Q: What does hybrid DFT (HSE06) give for Ta on Hf's site in 1T-HfSe2 (P-3m1)?
A: The zero-phonon line (ZPL) for hole capture at q = 0 is 0.77 eV, the relaxation energy for hole capture in charge state 0 is 0.27 eV, the average phonon energy for hole capture in charge state 0 is 21 meV, the lower bound on the Huang–Rhys factor S for hole capture in charge state 0 is 12.9, the classical hole capture barrier (q = 0) is 0.23 eV and the vertical emission energy for radiative hole capture by the 0 state is 0.50 eV.

Task: estimate the r2SCAN + SOC result for Mo2FeB2 (P4/mbm).
Answer: magnetic anisotropy energy density 0.59 MJ/m³ and magnetic anisotropy energy (MAE) 0.19 meV per magnetic atom

Q: What does r2SCAN+rVV10 give for R-3m CuRhO2(10-14) on P42/mnm SnO2(110)?
A: The work of separation per unit area is 2.06 J/m² and the interface dipole is 0.15 eV.

Q: What does hybrid DFT (HSE06) give for Ba4AsSe2 (Cmcm)?
A: The theoretical lowest direct bandgap is 0.27 eV.